First-principles data

Within B2GP-PLYP-D3(BJ)//ωB97X-D3(BJ), the gas-phase ion-pair formation e⁻ + ReO2(NMe2) → ReO2⁻ + NMe2⁺ (rearranged) + e⁻ (remark: not checked against measurements) is found to have a thermodynamic threshold (T = 0 K) of 8.02 eV.
Within PBE0-D3(BJ)//ωB97X-D3(BJ), the gas-phase ion-pair formation e⁻ + TiCl3(dmae) → TiCl2(dmae)⁺ + Cl⁻ + e⁻ (dmae: 2-dimethylaminoethoxo) (remark: not checked against measurements) is found to have a thermodynamic threshold (T = 0 K) of 6.63 eV.
Within B2GP-PLYP-D3(BJ)//ωB97X-D3(BJ), the gas-phase dissociative ionization e⁻ + Ni(OH)(hfac) → Ni(OH)⁺ + hfac + 2 e⁻ (hfac: hexafluoroacetylacetonato) (remark: not checked against measurements) is found to have a thermodynamic threshold (T = 0 K) of 13.01 eV.
loss of the neutral acac ligand on electron-impact ionization of Pt(OH)(acac) vapor, giving Pt(OH)⁺ and 2 e⁻ (acac: acetylacetonato) was studied in B2GP-PLYP-D3(BJ)//ωB97X-D3(BJ) (remark: not checked against measurements), where its thermodynamic threshold (T = 0 K) equals 12.85 eV.
the gas-phase dissociative electron attachment e⁻ + RhCp(vtms) → RhCp⁻ + SiMe3(vinyl) (vtms: vinyltrimethylsilane) was studied in B2GP-PLYP-D3(BJ)//ωB97X-D3(BJ) (remark: not checked against measurements), where its thermodynamic threshold (T = 0 K) equals 2.07 eV.
the gas-phase dissociative electron attachment e⁻ + Y(NEtMe)2(OH) → Y(NEtMe)(OH) + NEtMe⁻ was studied in ωB97M-V//ωB97X-D3(BJ) (remark: not checked against measurements), where its thermodynamic threshold (T = 0 K) equals 2.97 eV.
Within CCSD(T)//ωB97X-D3(BJ), the gas-phase dissociative electron attachment e⁻ + AlCl2(OtBu) → AlCl(OtBu) + Cl⁻ (remark: not checked against measurements) is found to have a thermodynamic threshold (T = 0 K) of 1.53 eV.
the gas-phase dissociative ionization e⁻ + ZrH(iPr)3 → Zr(iPr)3⁺ (rearranged) + H + 2 e⁻ was studied in r²SCAN-D4//ωB97X-D3(BJ) (remark: not checked against measurements), where its thermodynamic threshold (T = 0 K) equals 7.91 eV.
the gas-phase dissociative electron attachment e⁻ + TaF4(SMe) → TaF3(SMe) + F⁻ was studied in CCSD(T)//ωB97X-D3(BJ) (remark: not checked against measurements), where its thermodynamic threshold (T = 0 K) equals 2.64 eV.
Within B2GP-PLYP-D3(BJ)//ωB97X-D3(BJ), the gas-phase dissociative ionization e⁻ + ZrH(vinyl)3 → ZrH(vinyl)2 + C2H3⁺ + 2 e⁻ (remark: not checked against measurements) is found to have a thermodynamic threshold (T = 0 K) of 12.10 eV.
the gas-phase ion-pair formation e⁻ + Cu(nacnac)(NH3) → Cu(NH3)⁻ (as loosely held pieces) + nacnac⁺ (rearranged) + e⁻ (nacnac: N,N'-dimethyl-2,4-pentanediiminato) was studied in ωB97M-V//ωB97X-D3(BJ) (remark: not checked against measurements), where its thermodynamic threshold (T = 0 K) equals 7.31 eV.
Within CCSD(T)//ωB97X-D3(BJ), the gas-phase dissociative electron attachment e⁻ + AsPhCl2 → AsCl2 + Ph⁻ (remark: not checked against measurements) is found to have a thermodynamic threshold (T = 0 K) of 2.03 eV.
the gas-phase dissociative electron attachment e⁻ + SiCl4(NHMe2) → SiCl4⁻ + HNMe2 was studied in CCSD(T)//ωB97X-D3(BJ) (remark: not checked against measurements), where its thermodynamic threshold (T = 0 K) equals -0.37 eV.
the gas-phase dissociative ionization e⁻ + PH2(hmds) → PH(hmds) + H⁺ + 2 e⁻ (hmds: bis(trimethylsilyl)amido) was studied in r²SCAN-D4//ωB97X-D3(BJ) (remark: not checked against measurements), where its thermodynamic threshold (T = 0 K) equals 16.62 eV.
the gas-phase ion-pair formation e⁻ + GeCl3(SMe) → GeCl3⁻ + SMe⁺ (rearranged) + e⁻ was studied in PBE0-D3(BJ)//ωB97X-D3(BJ) (remark: not checked against measurements), where its thermodynamic threshold (T = 0 K) equals 7.24 eV.
Within CCSD(T)//ωB97X-D3(BJ), the gas-phase dissociative ionization e⁻ + Nb(NtBu)(OH) → Nb(NtBu) + OH⁺ + 2 e⁻ (remark: not checked against measurements; a ground state's spin is unsure) is found to have a thermodynamic threshold (T = 0 K) of 17.81 eV.
Within PBE0-D3(BJ)//ωB97X-D3(BJ), the gas-phase dissociative ionization e⁻ + LaCp2(SH) → LaCp(SH)⁺ + Cp + 2 e⁻ (remark: not checked against measurements) is found to have a thermodynamic threshold (T = 0 K) of 9.33 eV.
the gas-phase dissociative electron attachment e⁻ + SiMe3(tBu) → SiMe3⁻ + tBu was studied in CCSD(T)//ωB97X-D3(BJ) (remark: not checked against measurements), where its thermodynamic threshold (T = 0 K) equals 2.68 eV.
the gas-phase dissociative ionization e⁻ + Si(OH)(OEt)2 → Si(OH)(OEt)⁺ + OEt + 2 e⁻ was studied in CCSD(T)//ωB97X-D3(BJ) (remark: not checked against measurements; a structure keeps a stray imaginary mode), where its thermodynamic threshold (T = 0 K) equals 11.56 eV.
the gas-phase dissociative electron attachment e⁻ + WCl3Br2 → WCl3Br⁻ + Br was studied in CCSD(T)//ωB97X-D3(BJ) (remark: not checked against measurements; some of this molecule's thresholds have a large triples correction), where its thermodynamic threshold (T = 0 K) equals -0.22 eV.
Within ωB97M-V//ωB97X-D3(BJ), the gas-phase dissociative electron attachment e⁻ + Ge(MeCp)2 → Ge(MeCp)⁻ (rearranged) + MeCp (remark: not checked against measurements) is found to have a thermodynamic threshold (T = 0 K) of 2.17 eV.
the gas-phase dissociative ionization e⁻ + Si(SiMe3)F3 → SiF3 + SiMe3⁺ + 2 e⁻ was studied in CCSD(T)//ωB97X-D3(BJ) (remark: not checked against measurements), where its thermodynamic threshold (T = 0 K) equals 10.02 eV.
Within CCSD(T)//ωB97X-D3(BJ), the gas-phase dissociative electron attachment e⁻ + Ru(allyl)Br(CO) → Ru(allyl)(CO)⁻ + Br (remark: not checked against measurements; some of this molecule's thresholds have a large triples correction; a ground state's spin is unsure) is found to have a thermodynamic threshold (T = 0 K) of 2.34 eV.
the gas-phase dissociative ionization e⁻ + CoCl2(NCMe) → CoCl(NCMe)⁺ + Cl + 2 e⁻ (NCMe: acetonitrile) was studied in CCSD(T)//ωB97X-D3(BJ) (remark: not checked against measurements), where its thermodynamic threshold (T = 0 K) equals 10.64 eV.
the gas-phase ion-pair formation e⁻ + SeCl(NHtBu) → SeCl⁻ + NHtBu⁺ (rearranged) + e⁻ was studied in CCSD(T)//ωB97X-D3(BJ) (remark: not checked against measurements), where its thermodynamic threshold (T = 0 K) equals 5.18 eV.
Within ωB97M-V//ωB97X-D3(BJ), the gas-phase dissociative ionization e⁻ + Co(NH2)(cod) → Co(NH2)⁺ + cod + 2 e⁻ (cod: 1,5-cyclooctadiene) (remark: not checked against measurements) is found to have a thermodynamic threshold (T = 0 K) of 9.17 eV.
the gas-phase dissociative electron attachment e⁻ + Hf(OMe)3(OSiMe3) → Hf(OMe)2(OSiMe3)⁻ + OCH3 was studied in B2GP-PLYP-D3(BJ)//ωB97X-D3(BJ) (remark: not checked against measurements), where its thermodynamic threshold (T = 0 K) equals 4.74 eV.
Within B2GP-PLYP-D3(BJ)//ωB97X-D3(BJ), the gas-phase dissociative ionization e⁻ + YCl2(SMe) → YCl2 + SMe⁺ (rearranged) + 2 e⁻ (remark: not checked against measurements) is found to have a thermodynamic threshold (T = 0 K) of 11.63 eV.
the gas-phase dissociative electron attachment e⁻ + LaCl2(OSiMe3) → LaCl2 + OSiMe3⁻ was studied in r²SCAN-D4//ωB97X-D3(BJ) (remark: not checked against measurements), where its thermodynamic threshold (T = 0 K) equals 2.74 eV.
the gas-phase dissociative electron attachment e⁻ + MgCp(OSiMe3) → MgCp⁻ + OSiMe3 was studied in r²SCAN-D4//ωB97X-D3(BJ) (remark: not checked against measurements), where its thermodynamic threshold (T = 0 K) equals 4.03 eV.
Within CCSD(T)//ωB97X-D3(BJ), the gas-phase dissociative electron attachment e⁻ + MgCp(NCO) → MgCp + NCO⁻ (remark: not checked against measurements) is found to have a thermodynamic threshold (T = 0 K) of 1.35 eV.
Within B2GP-PLYP-D3(BJ)//ωB97X-D3(BJ), the gas-phase dissociative electron attachment e⁻ + NbPhCl4 → NbPhCl3 + Cl⁻ (remark: not checked against measurements) is found to have a thermodynamic threshold (T = 0 K) of -0.28 eV.